DFT results

Q: What does DFT-HSE06 give for a (001) slab of SnBa₂Te₃ (C2/c) (film 9.0 angstroms in thickness)?
A: The ionization energy is 4.20 eV.

Q: What does optB86b-vdW give for a two-dimensional (2D) nanosheet of ZnSn₂O₃ (Pmmn) (thickness 1 layer)?
A: The ionization energy is 5.42 eV.

Q: What does DFT-HSE06 give for the (11-20) surface of MgCrF6 (P312) (4.8 Å film) (remark: doubtful: this k-mesh is coarse for a metal)?
A: The ionization energy is 10.40 eV.

Task: estimate the DFT-PBEsol result for a (100) slab of InZnNO (Pca2₁) (film 8.8 angstroms in thickness).
Answer: ionization energy 5.48 eV

Q: What does DFT (LDA) give for the (001) surface of CsBH4 (F-43m) (3.6 Å film)?
A: The ionization energy is 6.39 eV.

Q: What does DFT-PBEsol give for a (11-20) film of KCuCl2 (about 10 Å thick (on the ordered crystal's own axes))?
A: The ionization energy is 5.30 eV.

Q: What does r2SCAN+D3(BJ) give for a two-dimensional (2D) nanosheet of BiTe₂Br₄ (P1̄) (thickness 1 layer)?
A: The ionization energy is 6.76 eV.

Q: What does DFT-PBEsol give for a neutral vacant Cl site (2-fold site) in a sheet of silver tetrachloroaurate (AgAuCl₄) (supercell of 36 atoms) (remark: doubtful)?
A: The ionization energy is 6.56 eV.

Task: estimate the DFT-HSE06 result for a (010) film of TiTaO4 (about 11 Å thick (on the ordered crystal's own axes)).
Answer: ionization energy 4.71 eV

Q: What does DFT (LDA) give for a (001) slab of PbF₃ (Fm3̄m) (film 9.0 angstroms in thickness)?
A: The ionization energy is 8.72 eV.

Task: estimate the HISS+SOC result for a two-dimensional (2D) nanosheet of HfCu₂Se₃ (P2₁/m) (thickness 1 layer).
Answer: ionization energy 5.62 eV

Task: estimate the r2SCAN+rVV10 result for Rh substituting for Co in a sheet of AlCoCl₆ (on 1 of 4 sublattice sites).
Answer: ionization energy 7.33 eV

Q: What does DFT-HSE06 give for a (100) slab of HfMg₂O₄ (C2/m) (film 10.6 angstroms in thickness)?
A: The ionization energy is 7.36 eV.

Q: What does r2SCAN+D3(BJ) give for P substituting for S (site 3 of 5) in a sheet of Mo₃S₅Te (on 1 of 15 sublattice sites) (remark: doubtful)?
A: The ionization energy is 5.40 eV.

Task: estimate the HISS result for a (112̄0) slab of Sn₂Ge₃Se₂Te₃ (R3m) (film 4.2 angstroms in thickness).
Answer: ionization energy 5.36 eV

Q: What does TASK give for a (110) slab of ScBaTe₃ (C2/m) (film 11.0 angstroms in thickness)?
A: The ionization energy is 4.04 eV.